* Al$_2$Ga$_2$PAs$_3$ (space group Pm, #6), neutral Al vacancy (V$_{Al}$) (next to 4 As), 32-atom cell, chemical potentials of the pure elements: DFT-PBEsol (remark: doubtful) formation enthalpy 3.87 eV
* cubic perovskite rubidium magnesium trifluoride (space group Pm$\bar{3}$m, #221), neutral Mg vacancy (V$_{Mg}$), 40-atom cell, chemical potentials of the pure elements: SevenNet-0 (machine-learned potential) formation enthalpy 11.19 eV
* Sr$_2$SnS$_4$ (space group Ama2, #40), neutral S-on-Sn antisite defect (S$_{Sn}$), 28-atom cell, chemical potentials of the pure elements: DFT-PBEsol (remark: doubtful: it includes the strain energy of another functional's geometry) formation enthalpy 2.70 eV
* MgAl2O4 (space group Imma), neutral Mg-on-Al antisite (4-fold site), 28-atom cell, from the pure elements: DFT-PBEsol formation enthalpy 3.61 eV
* Al2GaInN4 (space group Cm, #8), neutral Al monovacancy (site 4 of 4), 32-atom supercell, elemental reference states: SevenNet-0 (machine-learned potential) formation enthalpy 8.00 eV
* Cd$_2$ZnS$_2$Se (space group I$\bar{4}$m2, #119), neutral Se vacancy (V$_{Se}$), 30-atom cell, chemical potentials of the pure elements: DFT-PBEsol formation enthalpy 2.37 eV
* O3-potassium chromium disulfide, neutral native S interstitial (S$_{i}$), 28-atom cell, chemical potentials of the pure elements: SCAN (remark: doubtful: it includes the strain energy of another functional's geometry) formation enthalpy 1.73 eV
* ordered In$_{0.25}$Ga$_{0.75}$Te (space group P3m1, #156), neutral Ga vacancy (V$_{Ga}$) (site 2 of 3), 32-atom cell, chemical potentials of the pure elements: PBE+D3(BJ) formation enthalpy 1.79 eV
* ordered CsCl$_{0.5}$Br$_{0.5}$ (space group P4/mmm, #123), neutral Cs vacancy (V$_{Cs}$), 32-atom cell, chemical potentials of the pure elements: DFT-PBEsol formation enthalpy 4.55 eV
* Ga$_2$InN$_3$ (space group P$\bar{3}$m1, #164), neutral O in an interstitial position (O$_{i}$), 24-atom cell, chemical potentials of the pure elements: DFT-PBE (remark: doubtful: it includes the strain energy of another functional's geometry) formation enthalpy 1.86 eV
* MgSe$_2$O$_5$ (magnesium diselenite) (space group Pbcn, #60), neutral O vacancy (V$_{O}$) (site 2 of 3), 32-atom cell, chemical potentials of the pure elements: MACE-MPA-0 (machine-learned potential) formation enthalpy 2.57 eV
* Ga4Al3Sb7 (space group R3m), neutral Ga-on-Sb antisite (site 7 of 7), 42-atom cell, from the pure elements: DFT-r2SCAN (remark: doubtful) formation enthalpy 1.90 eV
* Ga$_2$BP$_3$ (space group Cc, #9), neutral P vacancy (V$_{P}$) (site 1 of 3), 36-atom cell, chemical potentials of the pure elements: PET-OMat-S (machine-learned potential) formation enthalpy 2.70 eV
* Mo4S4SeTe3 (space group P3m1), neutral S vacancy (site 2 of 4), 36-atom cell, from the pure elements: PBE+D3(BJ) formation enthalpy 3.66 eV
* HfNbN2 (space group P3m1), neutral N vacancy, 36-atom cell, from the pure elements: SevenNet-0 (machine-learned potential) formation enthalpy 2.67 eV
* GaAl4P3As2 (space group Cm), neutral P-on-As antisite (next to 1 Al and 3 Ga), 30-atom cell, from the pure elements: SevenNet-l3i5+D3(BJ) (machine-learned potential) formation enthalpy -0.26 eV